Simulation summary

PdSrF6 (No. 166)
functional: TASK
remark: doubtful
hole effective mass (harmonic mean over directions): 4.801 m0

Ni4RhSc (No. 216), neutral antisite Sc on the Rh sublattice, cell size N_atoms = 24
functional: DFT (PBEsol)
near-Fermi-level density of states (DOS, window half-width ≈ 0.4 eV): 1.274 states/eV per atom
net spin magnetization integrated over the cell: 0.000 Bohr magnetons
maximum site-projected spin moment: 0.000 Bohr magnetons

Cu3Au-type Pt3Ti, Mo atom occupying a Ti lattice site, 1 out of 8
functional: r2SCAN meta-GGA
ΔE_sub: 3.25 eV

SnNiCoZr(110) slab (No. 216), film 11.0 angstroms in thickness
functional: HSE06 hybrid DFT
calculated bandgap: 0.00 eV